C$_{\mathrm{N}}$ (site 5 of 7) in Al$_5$B$_2$N$_7$ [R3m] (doped with 14.3% carbon) was studied in DFT (r2SCAN), where its unit-cell edge length a equals 2.964 Å, its lattice constant c equals 51.58 Å, its mean separation between the doped site and its nearest neighbour (NN) equals 1.567 Å and its change in average atomic volume equals 2.031 %.

Within DFT (r2SCAN), Sc$_4$Te$_4$Se [C2/m] is found to have a unit-cell edge length a of 13.56 Å, a b of 4.055 Å, a lattice constant c of 10.02 Å, a mass density of 5.360 g/cm3, a mean distance to the closest neighbouring atom of 2.827 Å and a conventional unit cell angle β of 120.1 °.

Bi substituting for Se (site 5 of 7) in Hf2Ta2Se7Te [Pm] (1 in 14) was studied in r2SCAN+D3(BJ), where its unit-cell edge length a equals 6.235 Å, its b equals 3.643 Å, its lattice constant c equals 12.91 Å, its average distance from the dopant site to its 3 nearest neighbors equals 3.030 Å and its change in average atomic volume equals 0.649 %.

TaNb$_8$ [I4/mmm] was studied in DFT (r2SCAN), where its unit-cell edge length a equals 9.914 Å, its lattice constant c equals 3.299 Å, its mass density equals 9.466 g/cm3, its mean distance to the closest neighbouring atom equals 2.855 Å and its minimum atomic pair distance r$_{min}$ equals 2.851 Å.